{"compound": "wurtzite GaN", "system": "arsenic-manganese pair (As_N–Mn_Ga), charge -1, spin 5/2, about C3v symmetry, nucleus: Ga with 3 N at 1.94 to 1.95 Å and 1 As at 2.25 Å, 3.84 Å from the atom with the most spin, mean of 3 alike", "method": "DD-PBE0 on HSE06 geometries", "remark": "the isotropic part lacks core polarization", "Fermi contact term for ⁶⁹Ga [MHz]": 10.6, "axial hyperfine coupling constant b of ⁶⁹Ga (with A∥ = a + 2b) [MHz]": 0.79}
{"compound": "clean wurtzite ZnO(10-10) slab", "system": "ordered monolayer of the carboxylic acid C19H38O2 (R-COOH → RCOO* + H*, R = octadecyl, H* on a surface anion), molecules packed at 2.98 per nm², 1 to a cell", "method": "BEEF-vdW on rev-vdW-DF2 geometries", "remark": "this kind of calculation missed its lab check; such changes were mostly too negative", "coating-induced vacuum level shift without band bending [eV]": -0.68}
{"compound": "monoclinic HfO2", "space_group": "P21/c", "system": "Sr on Hf's site next to a vacancy of O, on the O site with 3 Hf neighbours at a mean 2.08 Å, net spin 0 μB at charge 0 and 1 μB at charge -1", "method": "DFT-HSE06", "remark": "such energies were too low in their lab check", "Franck-Condon photoionization energy for electron release from charge -1 [eV]": 2.67}
{"compound": "diamond cubic Si", "space_group": "Fd-3m", "system": "complex of a substitutional gold impurity and interstitial vanadium, charge 0, spin 1, about C3v symmetry, nucleus: Si with 4 Si at 2.33 to 2.36 Å, 4.79 Å from the atom with the most spin, mean of 3 alike", "method": "DD-PBE0 on HSE06 geometries", "site spin magnetisation (Voronoi-cell integration) [electrons]": 0.010}
{"compound": "P on Ta's site in amorphous Ta50Si20N30", "system": "mean over sites", "method": "RPBE on r2SCAN geometries", "remark": "not checked against measurements; a learned potential made the glass; some hops don't start from their lowest state; sites were chosen for an easy hop of the host's atom", "energy barrier for hopping into an adjacent Ta vacancy [eV]": 0.32}
{"compound": "(10-10) surface of α-quartz SiO2 bearing 7.6 vicinal silanols per nm²", "system": "loss peak (mostly the O-H stretch of hydrogen-bonded OH bonded to Si) in the infrared difference spectrum (after less before, reacting groups only, field normal to the surface, 20 cm-1 line width) of the step O-H* + HfCl4 → O-HfCl3* + HCl, slab model with a cell area of 1.3 nm²", "method": "r2SCAN+rVV10", "remark": "such values missed their lab check in r2SCAN+rVV10; the product may have lower forms", "harmonic normal-mode frequency [cm-1]": 3406}
{"compound": "a parallel bilayer of GaSe-type AlSe on PtSe2 in AbC CaaC stacking", "system": "sites lettered from the bottom, anions in capitals, strained to a common lattice", "method": "HSE06-D3(BJ) on r2SCAN+rVV10 geometries", "remark": "not checked against measurements; sensitive to the layer spacing, which this method didn't relax", "energy relative to AbC AbbA stacking [meV per unit cell]": 126.34}
{"compound": "single Mg atom adsorbed on monolayer 1T-SnS2", "method": "DFT-PBEsol", "remark": "the same calculation in r2SCAN+rVV10 missed its lab check on barriers", "hopping diffusion barrier E_hop along the lowest-barrier direction [eV]": 0.677}
{"compound": "P-4m2 phase of GaAlAs2 with beryllium substituted for 6.25% of its aluminum atoms (6.8×10²⁰ dopants per cm³)", "system": "atomically ordered alloy, neutral dopants on a regular lattice, r2SCAN cell of the dopant-free crystal, SOC off", "method": "TASK on r2SCAN geometries", "remark": "the same calculation in HSE06 missed its lab check", "theoretical change in Eg with doping (host-like valence edge to host-like conduction edge) [eV]": -0.040}
{"compound": "reaction Ni(EtCp)2* → Ni(EtCp)* + (EtCp)* on Ni/Si-terminated NiSi(111) precovered with 1.3 (EtCp) per nm²", "system": "periodic surface cell of 1.54 square nanometres", "method": "r2SCAN+rVV10//rev-vdW-DF2", "remark": "the same calculation in rev-vdW-DF2 missed its lab check on clean surfaces' barriers; DFT didn't follow the whole path; the clean surface's cell may differ in width; the clean surface's value is doubtful", "ETS(covered) − ETS(clean), both relative to the gas phase [eV]": 0.78}
{"compound": "cubic AsGa", "system": "interstitial tantalum, charge +1, spin 1, about C3v symmetry, nucleus: Ta with 4 Ga at 2.52 to 2.70 Å and 6 As at 2.83 to 2.89 Å, part of the defect and with the most spin", "method": "DFT-HSE06", "remark": "transition-metal guests' couplings missed their lab check; the orbital term is left out, and may be large; the isotropic part lacks core polarization; in a test radical the isotropic part was over 25% off the all-electron value", "tantalum-181 axial hyperfine constant (A∥ − a)/2 [MHz]": -17.0}
{"compound": "SiH4 adsorbed on Mo(321) precovered with 5.4 Si per nm²", "system": "1.11 nm² cell", "method": "rev-vdW-DF2", "remark": "an adsorbed state may be short-lived; it may split as it lands", "sum of net atomic Bader charges over the adsorbate [e]": -0.42, "work function change upon adsorption, ΔΦ [eV]": 0.04, "highest harmonic wavenumber of the adsorbate [cm-1]": 2140}
{"compound": "Al2Cu", "space_group": "I4/mcm", "system": "Cl randomly substituted for Al, defect-to-lattice-site ratio 2.9:100, corresponding to 4% of the aluminum positions", "method": "DFT-PBEsol", "remark": "many defects may have changed form on relaxing", "typical Cl–Cl nearest-neighbor distance [angstrom]": 5.47, "typical nearest-neighbor distance from Cl to Cu [angstrom]": 2.76, "typical nearest-neighbor distance from Cl to Al [angstrom]": 2.41, "typical Cu–Cu nearest-neighbor distance [angstrom]": 2.42, "typical nearest-neighbor distance from Cu to Al [angstrom]": 2.51, "typical Al–Al nearest-neighbor distance [angstrom]": 2.71}
{"compound": "w-AlN", "system": "silicon-vacancy pair (Si_Al–V_N), spin state with total moment 0 μB for defect charge +2 and 1 μB for defect charge +1", "method": "DD-r2SCAN", "remark": "the pair isn't bound at some charges; from an extrapolated curve; such barriers missed their lab check, and real ones can be far lower", "classical activation energy for electron capture at charge +2, from the CC diagram [eV]": 1.08}
{"compound": "alpha-quartz GeO2", "space_group": "P3121", "system": "Al on Ge's site next to Y on Ge's site, charge 0, atom: O with 1 O at 1.50 Å, 1 Al at 1.87 Å and 1 Y at 2.26 Å, bonded to the defect's own O", "method": "HSE06 ΔSCF on r2SCAN geometries", "remark": "such values missed their lab check", "O 1s core-level shift relative to the perfect crystal [eV]": 1.26}
{"compound": "cyclic CH(CH3)CH2N(CH3)2SiO adsorbed on the Ni(111) surface", "method": "rev-vdW-DF2", "sum of net atomic Bader charges over the adsorbate [e]": 0.72, "work function change upon adsorption at one adsorbate per 0.85 nm² [eV]": -2.31, "highest harmonic wavenumber of the adsorbate [cm-1]": 3038}